Simulation summary

Compound & Case & Theory & Remark & 0 K thermochemical threshold energy [eV] \\
\hline
the gas-phase dissociative electron attachment e⁻ + FNO2 → FNO + O⁻ & - & CCSD(T)//ωB97X-D3(BJ) & not checked against measurements & 1.34 \\
gas-phase dissociative electron attachment e⁻ + MoCl(OMe) → MoCl + OCH3⁻ & - & PBE0-D3(BJ)//ωB97X-D3(BJ) & not checked against measurements & 2.03 \\
the gas-phase dissociative electron attachment e⁻ + Pd(acac)2 → Pd(acac) + acac⁻ & acac: acetylacetonato & B2GP-PLYP-D3(BJ)//ωB97X-D3(BJ) & not checked against measurements & 0.79 \\
appearance of Cl⁺ from gaseous HfCl$_{4}$(PH$_{3}$) under electron impact (co-products: HfCl$_{3}$(PH$_{3}$) + 2 e⁻) & - & ωB97M-V//ωB97X-D3(BJ) & not checked against measurements & 18.07 \\
gas-phase EI fragmentation RhFCl + e⁻ → [RhF]⁺ + Cl + 2e⁻ & - & CCSD(T)//ωB97X-D3(BJ) & not checked against measurements & 12.68 \\
the gas-phase dissociative ionization e⁻ + BMe(OH) → BMe + OH⁺ + 2 e⁻ & - & r2SCAN-D4//ωB97X-D3(BJ) & not checked against measurements & 18.47 \\
gas-phase dissociative ionization e⁻ + Si(iPr)F3 → Si(iPr)F2 + F⁺ + 2 e⁻ & - & CCSD(T)//ωB97X-D3(BJ) & not checked against measurements & 24.40 \\
the gas-phase dissociative ionization e⁻ + GeF3Cl → GeF2Cl⁺ + F + 2 e⁻ & - & B2GP-PLYP-D3(BJ)//ωB97X-D3(BJ) & not checked against measurements & 14.61 \\
production of OH⁻ plus TiF(OH) by dissociative attachment of a free electron to vapor-phase TiF(OH)$_{2}$ & - & ωB97M-V//ωB97X-D3(BJ) & not checked against measurements & 3.40 \\
ion-pair production in the gas phase (e + MoOCl$_{4}$ → MoOCl$_{3}$⁺ + Cl⁻ + e) & - & PBE0-D3(BJ)//ωB97X-D3(BJ) & not checked against measurements & 7.18 \\
C$_{2}$H$_{4}$⁺ + GeCl$_{2}$ + 2e⁻ fragmentation channel of gas-phase GeCl$_{2}$(C$_{2}$H$_{4}$) under electron impact & - & B2GP-PLYP-D3(BJ)//ωB97X-D3(BJ) & not checked against measurements & 10.56 \\
gas-phase dissociative ionization e⁻ + SnMeBr → SnMe + Br⁺ + 2 e⁻ & - & r2SCAN-D4//ωB97X-D3(BJ) & not checked against measurements & 15.32 \\
the gas-phase ion-pair formation e⁻ + AgCl(C2H4) → Ag(C2H4)⁺ + Cl⁻ + e⁻ & - & B2GP-PLYP-D3(BJ)//ωB97X-D3(BJ) & not checked against measurements & 6.70 \\
gas-phase dissociative ionization e⁻ + Hguan → (CH3)2NC(NH)NCH(CH3)2 + iPr⁺ + 2 e⁻ & parent molecule: N,N'-diisopropyl-N'',N''-dimethylguanidine & PBE0-D3(BJ)//ωB97X-D3(BJ) & - & 10.51 \\
gas-phase dissociative ionization e⁻ + BH2Et → BH2⁺ + C2H5 + 2 e⁻ & - & B2GP-PLYP-D3(BJ)//ωB97X-D3(BJ) & not checked against measurements & 12.45 \\
reaction Fe(CO)$_{4}$(PH$_{3}$)(g) + e⁻ → Fe(CO)$_{3}$(PH$_{3}$)⁺(g) + CO(g) + 2e⁻ & - & PBE0-D3(BJ)//ωB97X-D3(BJ) & not checked against measurements; the double hybrid and the other functionals disagree; a ground state's spin is unsure & 8.27 \\